Simulation summary

Within r²SCAN, HfNbBi (space group C2/m) is found to have a Hf 5d partial density of states at the Fermi level per eV per Hf atom of 0.78, a Nb 4d partial density of states at the Fermi level per eV per Nb atom of 0.87, a Bi 6s partial density of states at the Fermi level per eV per Bi atom of 0.013 and a Bi 6p partial density of states at the Fermi level per eV per Bi atom of 0.25.

Ni3YB2 (space group P6/mmm, no. 191) was studied in r²SCAN, where its bulk elastic modulus equals 201 GPa.

Within r2SCAN + spin-orbit coupling, HfTeO5 (space group C2/c, no. 15) is found to have a r2SCAN band gap with spin-orbit coupling of 2.76 eV.

CuSiF6·4H2O (space group P21/c, no. 14) was studied in r2SCAN+rVV10, where its energy offset ΔE to the next same-spin valence band equals 0.00 eV and its splitting between the highest spin-up and highest spin-down valence states equals 0.66 eV.

Within r2SCAN+rVV10, CsMnP2S7 (space group C2) is found to have a spin polarization P of the electric current of 100 %.

Sm3FeO6 (space group Cmc21) was studied in r2SCAN+U, where its modulus of rigidity equals 59.7 GPa, its Young modulus equals 157 GPa, its Poisson ratio (ν) equals 0.32, its density equals 6.99 g cm⁻³, its inverse volume compressibility equals 142 GPa and its universal elastic anisotropy index equals 0.34.

Within r²SCAN, FeW2B2 (space group P4/mbm, no. 127) is found to have a ΔEf of -0.38 eV atom⁻¹.

Within r²SCAN, RbLaCr2O8 (space group P4/nnc) is found to have an E above hull of 0.0 meV per atom, an energy of cohesion of 5.29 eV atom⁻¹ and a density of 4.06 g cm⁻³.

Within r²SCAN, Ag2Cs3Cl2F5 (space group I4/mmm, no. 139) is found to have a magnetic transition temperature from mean-field theory (MFT) of 303 K.

Within r²SCAN, Al2Pd3Y (space group P63/mmc, no. 194) is found to have an abs. cross section per particle volume (small sphere in water, 400–700 nm) of 28 μm²/μm³ and an abs. cross section per particle volume (small sphere in water, 700–1350 nm) of 5.5 μm²/μm³.

Within r²SCAN, InAgSr2 (space group P21/m, no. 11) is found to have a free-carrier plasma frequency of 2.66 eV, an rms Fermi velocity ⟨v_F²⟩^(1/2) of 3.70 ×10⁵ m/s, a ρ0λ product of 29.7 ×10⁻¹⁶ Ω m², an ωp,min of 1.48 eV, an ωp,max of 4.01 eV and a product of bulk resistivity and mean free path (ρ0λ) along the optimal axis of 14.5 ×10⁻¹⁶ Ω m².

Sn2Sr6NS (space group Fm-3m, no. 225) was studied in r2SCAN+rVV10, where its free-carrier plasma frequency equals 2.26 eV, its rms Fermi velocity ⟨v_F²⟩^(1/2) equals 3.16 ×10⁵ m/s and its ρ0λ product equals 36.4 ×10⁻¹⁶ Ω m².

Within r²SCAN, Zr2Sc3Si3 (space group P63/mcm, no. 193) is found to have an optical reflectivity R at 450 nm of 43 %, an optical reflectivity R at 550 nm of 49 %, an optical reflectivity R at 633 nm of 48 % and an optical reflectivity R at 650 nm of 48 %.

Within r²SCAN, Y2Ir3CuAl4 (space group P-4m2) is found to have a bulk elastic modulus of 136 GPa.

Zr2HfP2 (space group P4/mbm, no. 127) was studied in r²SCAN, where its mean Bader atomic volume of hafnium equals 17.6 Å^3, its mean Bader atomic volume of zirconium equals 14.6 Å^3 and its mean Bader atomic volume of phosphorus equals 20.7 Å^3.

Zn3MgBa2 (space group Cmcm, no. 63) was studied in r²SCAN, where its elastic constant C11 equals 52.2 GPa, its elastic constant C12 equals 15.4 GPa, its elastic constant C13 equals 16.9 GPa, its elastic constant C22 equals 35.4 GPa, its elastic constant C23 equals 12.4 GPa and its elastic constant C33 equals 30.9 GPa.

Ac2PmCs3Te6 (space group C2/m, no. 12) was studied in r2SCAN+rVV10, where its electron DOS effective mass equals 1.2 mₑ, its conduction band effective density of states Nc at 300 K equals 3.3e+19 cm⁻³, its splitting between the lowest and second-lowest conduction bands equals 0.26 eV, its mh* equals 0.82 mₑ, its valence-band density-of-states effective mass equals 1.4 mₑ and its Nv at 300 K equals 4.3e+19 cm⁻³.

InBS2 (space group R-3m, no. 166) was studied in r²SCAN, where its elastic constant C11 equals 53.9 GPa, its elastic constant C12 equals 10.1 GPa, its elastic constant C13 equals 5.8 GPa, its elastic constant C33 equals 32.7 GPa, its elastic constant C44 equals 4.5 GPa and its elastic constant C14 equals -2.8 GPa.

Al8PdHf2 (space group P4/mmm, no. 123) was studied in r²SCAN, where its Hf 5d partial density of states at the Fermi level per eV per Hf atom equals 0.66, its Pd 4d partial density of states at the Fermi level per eV per Pd atom equals 0.12 and its Al 3p partial density of states at the Fermi level per eV per Al atom equals 0.20.

Sc2Te3 (space group Fdd2) was studied in r2SCAN+rVV10, where its modulus of rigidity equals 22.0 GPa, its Young modulus equals 54.8 GPa, its Poisson ratio (ν) equals 0.25, its density equals 5.13 g cm⁻³, its inverse volume compressibility equals 32.9 GPa and its universal elastic anisotropy index equals 1.8. When Sc2Te3 (phase not stated) is measured, the density is 5.29 g/cm³.

PaGaCl5 (space group C2/c, no. 15) was studied in r2SCAN+rVV10, where its mean Bader atomic volume of gallium equals 25.9 Å^3, its mean Bader atomic volume of protactinium equals 19.8 Å^3 and its mean Bader atomic volume of chlorine equals 33.9 Å^3.

Within r2SCAN+U, VNaFr2F6 (space group C2/m, no. 12) is found to have an absolute difference between majority- and minority-spin VBM energies of 3.33 eV and an onset of opposite-spin states above the bottom of the conduction band of 1.25 eV.

BiIn3Te4 (space group I4/mmm) was studied in r2SCAN+rVV10, where its volume per atom equals 31.0 Å³ per atom.

Within r²SCAN, Ga3ZnRh4La2 (space group P-4m2, no. 115) is found to have a volume per atom of 18.7 Å³ per atom.

Ti2CuIn (space group I4/mmm) was studied in r²SCAN, where its n(Ti 3d) per atom summed over filled states equals 2.9, its DOS-weighted average of E − EF over occupied Ti 3d states equals -1.37 eV, its n(Cu 3d) per atom summed over filled states equals 9.7, its DOS-weighted average of E − EF over occupied Cu 3d states equals -3.50 eV, its n(In 5s) per atom summed over filled states equals 1.2 and its DOS-weighted average of E − EF over occupied In 5s states equals -6.56 eV.

Within r²SCAN, InPt7As2 (space group I4/mmm, no. 139) is found to have a volume per atom of 16.7 Å³ per atom.

CeNaP2S6 (space group P-1, no. 2) was studied in HSE06, where its computed energy band gap equals 3.60 eV.

CsGeH (space group P21/m, no. 11) was studied in r2SCAN+rVV10, where its distance between the nearest germanium and hydrogen atoms equals 1.60 Å and its distance between the nearest cesium and hydrogen atoms equals 2.86 Å.

Within r²SCAN, TiHfCN (space group R3m, no. 160) is found to have a position of the reflectivity dip of 570 nm and a dip reflectance of 22 %.

Within r2SCAN+rVV10, ThAu2K2Te4 (space group C2/m, no. 12) is found to have a computed energy band gap of 0.66 eV.

Within r²SCAN, La2NiRu2 (space group Immm) is found to have a free-carrier plasma frequency of 4.31 eV, an rms Fermi velocity ⟨v_F²⟩^(1/2) of 4.64 ×10⁵ m/s, a ρ0λ product of 13.4 ×10⁻¹⁶ Ω m², an ωp,min of 2.66 eV, an ωp,max of 5.48 eV and a product of bulk resistivity and mean free path (ρ0λ) along the optimal axis of 9.31 ×10⁻¹⁶ Ω m².

Within r²SCAN, Hg2Ta2F11 (space group C2/c) is found to have a n(Hg 5d) per atom summed over filled states of 10, an occupied Hg 5d band center relative to the valence band maximum of -5.69 eV, a n(Ta 5d) per atom summed over filled states of 2.0, an occupied Ta 5d band center relative to the valence band maximum of -6.59 eV, a n(F 2p) per atom summed over filled states of 5.5 and an occupied F 2p band center relative to the valence band maximum of -5.20 eV.